DFT results

formula & space group & theory & magnetic moment [Bohr magnetons per atom] \\
\hline
orthorhombic Ca3TeSe2 & Pmmn, #59 & r2SCAN+rVV10 & 0.0 \\
orthorhombic CuBSe2 & C222, #21 & r2SCAN+rVV10 & 0.0 \\
Ca3Co4Si4 & I-43m & r2SCAN & 0.0 \\
hexagonal KBC7 & P6/mmm, #191 & r2SCAN & 0.0 \\
orthorhombic YInAl2O6 & Pmc2_1, #26 & r2SCAN & 0.0 \\
tetragonal KSr3Ir2Ta2O12 & P4_2/n, #86 & PBEsol & 0.0 \\
trigonal Pt3Se2S4 & P3m1, #156 & r2SCAN+rVV10 & 0.0 \\
tetragonal SrAcAlTiO6 & P4_2/mmc, #131 & r2SCAN & 0.0 \\